First-principles data

formula; case; method; remark; quadrupole coupling C_Q of ⁶⁷Zn [MHz]; field-gradient asymmetry η
amorphous InGaZnO4 (cooled at 3 K/ps); "Zn atom (neighbours O at 1.90, 1.95, 2.03 and 2.05 Å; nearest metal In at 2.97 Å; 2.39 Å from the defect) at interstitial H (charge +1; as a hydroxyl; nearest metals Zn at 2.4 Å, Zn at 2.4 Å, In at 2.5 Å, Ga at 2.6 Å and Ga at 2.9 Å)"; LAK on r2SCAN geometries; "such values missed their lab check; a learned potential made the glass; includes a lasting rearrangement of the glass"; -20.3; 0.37